Computed values

lead sulfide in Cmcm
functional: DFT-PBEsol
net magnetization: 0.00 μ_B/atom

Cr₂AlB₂ in Cmmm
functional: DFT-r2SCAN
net magnetization: 0.00 μ_B/atom

lithium dihydrogen arsenate in Fdd2
functional: r2SCAN+rVV10
net magnetization: 0.00 μ_B/atom

Na₂Li(NO₃)₃ in Cc
functional: DFT-r2SCAN
net magnetization: 0.00 μ_B/atom

TiS2 in P-3m1
functional: DFT (LDA)
net magnetization: 0.00 μ_B/atom

Li₃Pd₂Pt in R3̄c
functional: DFT-r2SCAN
net magnetization: 0.00 μ_B/atom

PtSbS in Pca2₁
functional: DFT-r2SCAN
net magnetization: 0.00 μ_B/atom

LuRuH₃ in Pm3̄m
functional: DFT-r2SCAN
net magnetization: 0.00 μ_B/atom

Ca₂AlVO₆ in R3̄
functional: DFT-r2SCAN
net magnetization: 0.00 μ_B/atom

Ra₂SrBr₆ in Immm
functional: r2SCAN+rVV10
net magnetization: 0.00 μ_B/atom

Cs₂ZnSiTe₄ in C2
functional: DFT-r2SCAN
net magnetization: 0.00 μ_B/atom

HfGe₂O₆ in R3
functional: r2SCAN+rVV10
net magnetization: 0.00 μ_B/atom

RbNbO3 in Pm-3m
functional: DFT-HSE06
net magnetization: 0.00 μ_B/atom

KNaMg₂As₂ in P4mm
functional: r2SCAN+rVV10
net magnetization: 0.00 μ_B/atom

CaInBr₃ in Cmcm
functional: r2SCAN+rVV10
net magnetization: 0.00 μ_B/atom

NaCa₂ in I4/mmm
functional: DFT-r2SCAN
net magnetization: 0.00 μ_B/atom

NaCuTe in P4/nmm
functional: r2SCAN+rVV10
net magnetization: 0.00 μ_B/atom

HgIn2Se4 in P-4m2
functional: HSE06+D3
net magnetization: 0.00 μ_B/atom

SrZnNF in P2/c
functional: DFT-r2SCAN
net magnetization: 0.00 μ_B/atom

Zn(IO₃)(NO₃) in P3
functional: r2SCAN+rVV10
net magnetization: 0.00 μ_B/atom

Th₂Te₄O₁₁Cl₂ in P1̄
functional: r2SCAN+rVV10
net magnetization: 0.00 μ_B/atom

CsKPdSe₂ in Pmmn
functional: r2SCAN+rVV10
net magnetization: 0.00 μ_B/atom

CaPa₂N₄ in Fd3̄m
functional: DFT-r2SCAN
net magnetization: 0.00 μ_B/atom

FeTeSe in Pmn21
functional: DFT-r2SCAN
net magnetization: 0.00 μ_B/atom

CaYOs₂Si₂ in P4mm
functional: DFT-PBE
net magnetization: 0.00 μ_B/atom

Sr₄SnW₂O₁₂ in R3̄
functional: DFT-r2SCAN
net magnetization: 0.00 μ_B/atom

tellurium dioxide in P2₁/c
functional: r2SCAN+rVV10
net magnetization: 0.00 μ_B/atom

Pb₂GeS₄ in C2/c
functional: DFT-r2SCAN
net magnetization: 0.00 μ_B/atom

Sr₂CaHg₂ in I4/mmm
functional: DFT-PBEsol
net magnetization: 0.00 μ_B/atom

Ca₂Sn₅Sb in P4/mmm
functional: DFT-PBEsol
net magnetization: 0.00 μ_B/atom

Cs₃Tl₅ in P4/mmm
functional: r2SCAN+rVV10
net magnetization: 0.00 μ_B/atom

Sc₂HfSe₄ in P2/m
functional: r2SCAN+rVV10
net magnetization: 0.00 μ_B/atom